rev-vdW-DF2 predicts that atomic O adsorbed on W(110), with half a layer of O in threefold hollows (2×1) (coverage 0.88 per nm²) (remark: a bond of the surface opens) has a shortest adsorbate–surface O–W distance of 2.05 angstrom.
r2SCAN+rVV10 predicts that H2O adsorbed on bare W-terminated WC(0001) (adsorbed as the whole molecule, 1.14 per square nanometre) has a shortest adsorbate–surface O–W distance of 2.29 angstrom and a largest change in d(O–H) from the free to the adsorbed molecule of 0.009 angstrom.
r2SCAN+rVV10 gives hexafluoroacetylacetone (enol) adsorbed on bare monoclinic WO3(001) (coverage 0.92 per nm², intact) a shortest adsorbate–surface O–W distance of 2.34 angstrom, a d_min(H···O) of O-H···O hydrogen bonds, adsorbate H to acceptor of 1.65 angstrom, a largest change in d(O–H) from the free to the adsorbed molecule of -0.016 angstrom and a largest adsorption-induced change in C-C bond length of -0.010 angstrom.
RPBE predicts that H2O adsorbed on bare tetragonal W2N(001), of the β-Mo2N type (coverage 0.68 per nm², intact) (remark: the surface is metastable, as it has a lower form) has a shortest adsorbate–surface O–W distance of 2.33 angstrom.